{"formula": "AlMg2N4Ta", "sg": "#31", "xc": "r2SCAN", "modulus of the aluminum nuclear quadrupole coupling e²Qq/h [MHz]": 2.16, "highest NQR transition frequency for Al [MHz]": 0.603, "principal EFG component Vzz at the Ta site [×10²¹ V/m²]": 15.4, "EFG asymmetry (Ta)": 0.93, "modulus of the tantalum nuclear quadrupole coupling e²Qq/h [MHz]": 1183, "highest NQR transition frequency for Ta [MHz]": 230}
{"formula": "LaOPTi", "sg": "#129", "xc": "r2SCAN", "single-crystal elastic constant C11 [GPa]": 163, "single-crystal elastic constant C12 [GPa]": 69.3, "single-crystal elastic constant C13 [GPa]": 55.1, "single-crystal elastic constant C33 [GPa]": 126, "single-crystal elastic constant C44 [GPa]": 34.1, "single-crystal elastic constant C66 [GPa]": 59.1}
{"formula": "promethium oxide", "sg": "#206", "xc": "r2SCAN", "remark": "4f levels left out", "distance to the convex hull [meV per atom]": 0.0, "crystal density [g/cc]": 6.68, "lab value": "density 6.765 g/cm³ (cubic)"}
{"formula": "CrV2O6", "sg": "P-1", "xc": "HSE06", "theoretical smallest valence-to-conduction band separation at the same k-point [eV]": 2.84}
{"formula": "Bi2CdO2Se2", "sg": "#137", "xc": "r2SCAN with spin–orbit coupling", "spin-orbit-induced spin splitting in the valence band [meV]": 0.00, "spin-splitting coefficient αVB [eV Å]": 0.00, "conduction band spin-splitting energy [meV]": 0.00, "conduction-band spin-splitting coefficient α [eV Å]": 0.00}
{"formula": "P2Se6Zr", "sg": "#84", "xc": "r2SCAN+rVV10", "cell volume per atom [Å3/atom]": 27.0}
{"formula": "BaO17Si5Y4", "sg": "#11", "xc": "r2SCAN", "non-SOC r2SCAN band gap [eV]": 5.57}
{"formula": "Cu4LaO8Sr3", "sg": "#26", "xc": "HSE06", "theoretical smallest valence-to-conduction band separation at the same k-point [eV]": 2.56}